non-crystalline In–Ga–Zn oxide with [In]:[Ga]:[Zn] = 4:1:1, O atom (bonded to 3 In; 3.89 Å from the defect) at interstitial H (charge -1; as a hydroxyl; nearest metals Zn at 2.3 Å, In at 2.5 Å, In at 2.6 Å, In at 2.6 Å and In at 2.8 Å) | r²SCAN (remark: not checked against measurements; a learned potential made the glass; it may ionize in a larger cell; metals trap two of the electrons, and in HSE06 such forms are almost never as stable as charge +1; without the cell's charged background, about 0.2 eV higher per unit of positive charge; with the core hole its sign may differ) | O 1s binding energy shift in the initial-state approximation, relative to the O mean in the pristine film: -0.36 eV | initial-state chemical shift of the O 1s XPS binding energy from the same atom's defect-free value: 0.08 eV
one Cu interstitial in hydrogenated amorphous silicon carbide, a-SiC:H, at 42% H, midgap Fermi level | r²SCAN (remark: not checked against measurements; the glass is a bond-switching model; no lower charge was tried) | thermodynamically stable charge state: -1 e
α-cristobalite SiO2(101) with 4.9 single silanols per nm², band of the O-H stretch of hydrogen-bonded OH bonded to Si (the lower in wavenumber of 2 such; one mode per cell) at the reacting site after the step O-H* + Hf(MeCp)2Me(OMe) → O-Hf(MeCp)2(OMe)* + CH4, 1.6 nm² cell | PBEsol (remark: such values missed their lab check in r2SCAN+rVV10; the product may have lower forms) | wave number (harmonic): 3167 1/cm
CoSi (space group P213), off-center S on Co's site | RPBE + defect scattering theory (remark: not checked against measurements; only the initial slope, as a whole at.% may add far less; may not be converged with the cell's size) | specific residual resistivity (dilute limit): 1230 μΩ cm per at.%